1. RbPbF3 (R3c): r²SCAN+rVV10 theoretical density 5.84 g/cm3, formation energy with respect to competing phases 24 meV per atom, cohesive energy per atom 4.03 eV per atom